| formula | symmetry | theory | hole mass (harmonic mean over directions) [m_e] | shear modulus (Hill average) [GPa] | Young's modulus (Hill average) [GPa] | Poisson's ratio (Hill average) | longitudinal speed of sound in a polycrystal [km/s] |
|---|---|---|---|---|---|---|---|
| Cs2HgIBr3 | Immm | PBEsol | 0.416 | 4.71 | 12.82 | 0.361 | 2.131 |